DFT results

formula, symmetry, case, functional, remark, result, expt.
w-BN, -, at 2 GPa, DFT (PBE), -, static dielectric constant 6.8, "BN (hexagonal, P63/mmc) at ambient pressure: static permittivity 4 (ceramic, 298 K, at 1 MHz)"
tetragonal indium antimonide InSb, "P4/nmm, No. 129", in the unit cell of InBi, PBE+D3(BJ), doubtful, density of states at the Fermi level 0.319 states/eV per atom; mean Fermi velocity 5.674 10⁵ m/s, -